Simulation summary

In6AlAs3Sb4 in Cm, at 0.5 GPa by PBEsol => calculated band gap 0.0 eV
CoNiGeSi in P21/m, biaxially strained by -1.5% in the (001) plane by PBEsol => calculated band gap 0.0 eV